Simulation summary

| formula | space group | system | theory | remark | binding energy of the complex (positive means attraction) for N<sub>O</sub><sup>3+</sup> + Ti<sub>Hf</sub><sup>0</sup> ⇌ (N<sub>O</sub>–Ti<sub>Hf</sub>)<sup>3+</sup> [eV] |
|---|---|---|---|---|---|
| monoclinic HfO<sub>2</sub> | P2<sub>1</sub>/c | complex of substitutional N on the O site and substitutional Ti on the Hf site | PBE0 | the host may rearrange around N_O(+3) | 1.24 |